YSc3O6 in Ia-3, No. 206, V_O; DD-RSH-CAM (remark: further charges may be stable); ZPL (h⁺ capture at q = +1) 4.19 eV; Franck–Condon shift for hole capture at charge +1 1.23 eV; average vibrational quantum for hole capture by a center of charge +1 57 meV; lower limit of the Huang-Rhys parameter for hole capture at q = +1 21.4; classical barrier height Eb for nonradiative h⁺ capture at q = +1 1.79 eV; vertical emission energy for radiative hole capture by the +1 state 2.96 eV
KSb(PO4)2 in R-3, No. 148, K–Sb exchange defect, charge: 0; DFT-r2SCAN; energy cost of swapping two nearby atoms 6.62 eV